Simulation summary

## amorphous InGaZnO₄ generated with a cooling rate of 270 K/ps, In atom (with a share of the trapped electrons; neighbours O at 2.10, 2.13, 2.31 and 2.34 Å; nearest metal Zn at 2.85 Å; 2.83 Å from the defect) at interstitial H (charge -1; as a hydroxyl; nearest metals Zn at 2.5 Å, Ga at 2.6 Å, Zn at 2.6 Å, Ga at 2.8 Å and In at 2.8 Å)
DFT (r2SCAN) results
remark: such values missed their lab check, which had only other elements; a learned potential made the glass; it may ionize in a larger cell; metals trap two of the electrons, and in HSE06 such forms are almost never as stable as charge +1
quadrupole coupling C_Q of ¹¹⁵In: -250 MHz
field-gradient asymmetry η: 0.38